Simulation summary

| formula | case | functional | remark | result |
|---|---|---|---|---|
| clean Ru(0001) | Ge atom (in ClGe; bonded to Cl, and to 3 Ru of the surface) of reacted GeCl4 (split into ClGe (on Ru) and 3 × Cl (on Ru)), at a coverage of 0.99/nm² | PBEsol ΔSCF on r2SCAN+rVV10 geometries | not checked against measurements; a 3p hole stands in for the 3d one; other products may be lower | core-level Ge 3d5/2 binding-energy shift (relative to Ge bonded to 4 Cl in gaseous GeCl4, after adding the adsorbate-free surface's work function) -5.04 eV |
| bare Cu(111) | Ge atom (in Ge2H5; bonded to 3 H and Ge) of reacted Ge2H6 (split into Ge2H5 (on Cu) and H (on Cu)), coverage 1.14 per nm² | r2SCAN ΔSCF on r2SCAN+rVV10 geometries | not checked against measurements; a 3p hole stands in for the 3d one; other products may be lower | core-level Ge 3d5/2 binding-energy shift (relative to Ge bonded to 3 H and Ge in gaseous Ge2H6, after adding the adsorbate-free surface's work function) -1.84 eV; initial-state part of the Ge 3d5/2 shift (relative to Ge bonded to 3 H and Ge in gaseous Ge2H6, after adding the adsorbate-free surface's work function) 0.86 eV; final-state (screening) part of the Ge 3d5/2 shift (relative to Ge bonded to 3 H and Ge in gaseous Ge2H6, after adding the adsorbate-free surface's work function) -2.70 eV |